Calculations on Cs3NaSn4 (space group Cmcm) with GGA-PBE yield a formation energy of -0.26 eV/atom.
Calculations on Cs4ZrSe4 (space group P-421c) with GGA-PBE yield an average volume per atom of 45.1 Å^3/atom.
With GGA-PBE, we obtain for orthorhombic Co3B (space group Pnma) a net magnetization of 0.89 μB/atom. Measurements on it find a saturation moment per atom of 0.84 μB (printed per 3d atom).
Calculations on hexagonal YCu2 (space group P6/mmm) with r²SCAN yield a bulk elastic modulus of 88 GPa.
Calculations on tetragonal YCr2Si2C (space group P4/mmm) with r²SCAN yield a G of 105.5 GPa and an elastic modulus of 258 GPa.
With r²SCAN, we obtain for rhombohedral Cu3Be2F13 (space group R-3) a formation energy of -2.26 eV/atom.
With r2SCAN+rVV10, we obtain for PbTcI2Cl4 (space group P-1) a theoretical bandgap energy of 0.58 eV.
Calculations on W3AsTe5 (space group C2/m) with r2SCAN+rVV10 yield a net magnetization of 0.00 μB/atom.
With HSE, we obtain for AlSeCl7 (space group P3) a theoretical E_g (direct) of 3.51 eV.
With r2SCAN+U+rVV10, we obtain for tetragonal SrCrTeO6 (space group P-421m) a D_calc of 4.60 g cm⁻³ and an energy above the convex hull of competing phases of 205 meV/atom.
Calculations on tetragonal EuS3 (space group P-421m) with r2SCAN+D3 yield an average volume per atom of 21.0 Å^3/atom.
Calculations on hexagonal LiLuSi (space group P-62m) with r²SCAN yield a D_calc of 6.23 g cm⁻³, an energy above the convex hull of competing phases of -60 meV/atom, a cohesive energy per atom of 4.15 eV/atom and a total DOS at the Fermi energy of 0.07 per eV per atom.
Calculations on tetragonal AgLuS2 (space group I41md) with r²SCAN yield an average volume per atom of 21.0 Å^3/atom.
Calculations on tetragonal SiO2N (space group I41/amd) with r²SCAN yield a formation energy of -2.26 eV/atom.
Calculations on orthorhombic NaClO4 with vdW-DF-cx yield a net magnetization of 0.00 μB/atom.
With GGA-PBE, we obtain for orthorhombic KCrCl3 (space group Pnma) an average volume per atom of 25.4 Å^3/atom.
Calculations on tetragonal Mn2TlSbTe (space group P4mm) with r²SCAN yield a D_calc of 5.71 g cm⁻³, an energy above the convex hull of competing phases of 22 meV/atom and a cohesive energy per atom of 2.99 eV/atom.
Calculations on orthorhombic KAuS2 (space group Cmcm) with r²SCAN yield a net magnetization of 0.00 μB/atom.
With GGA-PBE, we obtain for hexagonal NaCaP (space group P-62m) a D_calc of 2.27 g cm⁻³, an energy above the convex hull of competing phases of 28 meV/atom and a cohesive energy per atom of 2.97 eV/atom.
With r²SCAN, we obtain for K3Co2H9 (space group R3m) (no spin) a D_calc of 2.28 g cm⁻³ and a cohesive energy per atom of 2.59 eV/atom.
With r²SCAN, we obtain for tetragonal Ag2Cu2O3 (space group I41/amd) a net magnetization of 0.00 μB/atom.
Calculations on rhombohedral Tl3Be2F7 (space group R3m) (spin-unpolarized) with r2SCAN+rVV10 yield an average volume per atom of 16.1 Å^3/atom.
With r2SCANh, we obtain for tetragonal InSbO4 (space group P-421m) a theoretical E_g (direct) of 2.50 eV, a D_calc of 6.89 g cm⁻³ and an energy above the convex hull of competing phases of 14 meV/atom. As measured, InSbO4 (tetragonal, P42/mnm) has a density of 6.89 g/cm³ (calculated from lattice parameters).
Calculations on MgPtBr6 (space group Pnn2) with r2SCAN+rVV10 yield a net magnetization of 0.00 μB/atom.